First-principles data

Zn$_2$SnO$_4$ (P$_{4122}$) with 6.25% W substitution for Zn (1.5×10²¹ cm⁻³), neutral impurity under periodic boundary conditions, site surrounded by 6 O, site-symmetry group 2, cell held at the undoped r2SCAN lattice, without spin-orbit coupling | r²SCAN (remark: not checked against measurements) | average minority-spin W d-level energy in the conduction band above the valence-band edge 5.37 eV | minority-spin W d resonant band minimum in the conduction band relative to the VBM 4.77 eV | highest energy of the minority-spin W d-like states in the conduction band above the top of the valence band 5.81 eV | occupancy f of the W-d level in the CB (minority spin) 0.0 % | W site projection of the spin-minority W d-derived conduction-band state 46 %